| crystal | space group | theory | remark | Ge2SnF8–Ge2SnCl8 mixing energy (C2/m endmembers as reference) [meV/atom] |
|---|---|---|---|---|
| Ge2SnClF7 | Cm | vdW-DF3-opt1 | doubtful: it includes the strain energy of another functional's geometry | 21.28 |